Calculations on rhombohedral Ba₄Mg₂B₃C₉O₁₅N₉ (R3) with HSE06, of the electrons alone, at long wavelengths yield a birefringence of 0.256 and a real part of the refractive index of 1.747.
With r²SCAN+rVV10, for the best-conducting or the mean polarisation, we obtain for rhombohedral AlTiN₂ (R3̄m) a photon energy at which the imaginary part of the interband dielectric function reaches 1 (highest-conductivity polarization or polarization average) of 0.42 eV and a lowest plasmon energy (best-conducting or mean polarization) of 2.15 eV.
Calculations on GaB4N4 (P-6m2) with r²SCAN+rVV10 yield a net magnetization of 0.00 μ_B/atom.
With DFT-r2SCAN, we obtain for the (11-20) surface of Sc2SiBSe (P-6m2) an E_surf of 1.34 J/m².
With DFT-HSE06, we obtain for tetragonal BeWO₄ (I4₁/amd) a calculated smallest valence-to-conduction band separation at the same k-point of 3.85 eV, a calculated E_g (with SOC) of 3.64 eV, a theoretical density of 7.99 g/cm3 and an energy relative to the most stable decomposition products of 132 meV per atom.
Calculations on the (100) surface plane of cubic MgIr₂O₄ (Fd3̄m) with DFT-r2SCAN yield an E_surf of 1.62 J/m².
With r²SCAN+rVV10, we obtain for Tl5SrTiVS8 (P21212) a volume of 26.4 Å³ per atom.
Calculations on orthorhombic Si₂₀BC₁₈N (Pmm2) with DFT-r2SCAN yield a formation energy per atom of -0.30 eV/atom.